Computed values

1. amorphous phase of InGaZnO4 (270 K/ps quench), Ga atom (bonded to 4 O at 1.80 to 1.89 Å) (the higher in coupling of 2 such), undefected host, quenched structure no. 2: r²SCAN (remark: such values missed their lab check; a learned potential made the glass) quadrupole interaction constant C_Q of the ⁷¹Ga nucleus 19.0 MHz, EFG asymmetry parameter η 0.45